DFT results

Crystal & Symmetry & Method & Remark & Result \\
\hline
W2SSe3 & P-1 & rVV10 & - & lowest zone-center optical phonon frequency (negative if imaginary) 94.62 cm⁻¹ \\
Ag₂UO₄ & I4/mmm, no. 139 & HISS+SOC & without LO-TO splitting & highest optical phonon frequency at Γ 804 cm⁻¹ \\